First-principles data

We ran PBEsol ΔSCF on r2SCAN+rVV10 geometries on a surface Zn atom (bonded to 4 O; 1.3 Å below the adsorbate-free surface's top heavy atom; one of 3 alike) beside reacted ZnEt2 (split into C2H5Zn (on O) and C2H5 (on Zn)) on hydroxylated wurtzite ZnO(0001) surface with 5.6 OH per nm² in bridge sites (coverage 0.92 per nm²) (remark: its lab check passed, but had no case like this; the slab has an unscreened polarization field; the slab's own field lowers the top's lines by roughly 0.2 eV against the substrate's; its calibration, in a metal, may not carry over; other products may be lower) and found that its binding energy Eb of the zinc 2p3/2 level with respect to the vacuum level of the surface without adsorbates (calibrated to one measured line) is 1024.62 eV.